DFT results

Calculations on In substituting for Zn (4-fold site) in Ba2MgZn3Si4 [P-4m2] (1 in 12) with DFT-PBEsol yield a D(E) averaged from about 0.4 eV below to about 0.4 eV above E<sub>F</sub> of 0.235 states/eV per atom.
With PBEsol+SOC, we obtain for BiPu<sub>2</sub>Sb [P4/mmm] a D(E) averaged from about 0.4 eV below to about 0.4 eV above E<sub>F</sub> of 2.743 states/eV per atom, a maximum spin magnetic moment on a single atom of 4.675 μ_B, a largest orbital moment magnitude on any atom of 3.009 μ_B and a mixing energy relative to PuBi and PuSb in the Fm-3m structure of 6.729 meV/atom.
Calculations on a neutral palladium-site vacancy (site 1 of 3) in MnPd<sub>5</sub> [Amm2] (36-atom cell) with SCAN+rVV10 yield a D(E) averaged from about 0.4 eV below to about 0.4 eV above E<sub>F</sub> of 1.089 states/eV per atom, a total magnetic moment per cell of 0.064 μ_B and a maximum spin magnetic moment on a single atom of 4.169 μ_B.
Calculations on Al substituting for Sn (site 2 of 2) in Ti2Sn3Se10 [P-1] (1 in 6) with r2SCAN+D3(BJ) yield a D(E) averaged from about 0.4 eV below to about 0.4 eV above E<sub>F</sub> of 0.294 states/eV per atom.
With HSEsol, we obtain for Al<sub>7</sub>Ti<sub>6</sub> [R-3m] a D(E) averaged from about 0.4 eV below to about 0.4 eV above E<sub>F</sub> of 0.378 states/eV per atom.
With DFT-PBEsol, we obtain for W substituting for Mo in Zr2MoCu [Fm-3m] (1 in 8) a D(E) averaged from about 0.4 eV below to about 0.4 eV above E<sub>F</sub> of 0.718 states/eV per atom.
With DFT-PBEsol, we obtain for rhodium-site copper in NbRh<sub>3</sub> [Pm-3m] (4.17% Cu) a D(E) averaged from about 0.4 eV below to about 0.4 eV above E<sub>F</sub> of 0.642 states/eV per atom.
Calculations on silicon-site zinc in CsCl-type CoSi (1 in 16) with DFT-PBEsol yield a D(E) averaged from about 0.4 eV below to about 0.4 eV above E<sub>F</sub> of 0.636 states/eV per atom, a spin polarisation of the electronic states near the Fermi level of -33.04 %, a total magnetic moment per cell of 8.371 μ_B and a maximum spin magnetic moment on a single atom of 0.584 μ_B.
With DFT-HSE06, we obtain for Re substituting for In in Nb3In [Pm-3n] (1 in 8) a D(E) averaged from about 0.4 eV below to about 0.4 eV above E<sub>F</sub> of 0.907 states/eV per atom.
With rVV10, we obtain for a neutral Pt vacancy (site 3 of 3) in HfPt3Se6Te2 [P3m1] (36-atom cell) a D(E) averaged from about 0.4 eV below to about 0.4 eV above E<sub>F</sub> of 0.409 states/eV per atom.
Calculations on chromium-site cobalt in Al<sub>8</sub>Cr<sub>4</sub>Yb [I4/mmm] (25% Co) with DFT (LDA) (remark: 4f moments left out) yield a D(E) averaged from about 0.4 eV below to about 0.4 eV above E<sub>F</sub> of 0.786 states/eV per atom, a spin polarisation of the electronic states near the Fermi level of 1.38 %, a total magnetic moment per cell of 3.404 μ_B and a maximum spin magnetic moment on a single atom of 1.800 μ_B.
Calculations on a neutral Co-on-Fe antisite in Zr4FeCo [I422] (24-atom cell) with r2SCAN+rVV10 yield a D(E) averaged from about 0.4 eV below to about 0.4 eV above E<sub>F</sub> of 0.946 states/eV per atom.